Calculated properties

## In3GaSe2S2 (R3m), at 1.5 GPa
r2SCAN+D3(BJ) results
lowest q = 0 optical phonon frequency ν_opt (minus sign if imaginary): 25.56 1/cm

## orthorhombic HfSnO₄ (No. 65)
optB86b-vdW+U results
calculated minimum direct band gap: 2.386 eV